Calculated properties

crystal & space group & theory & computed band gap [eV] \\
\hline
tetragonal Cu2ZnNiTe4 & I-42m, tetragonal & r2SCAN+rVV10 & 0.00 \\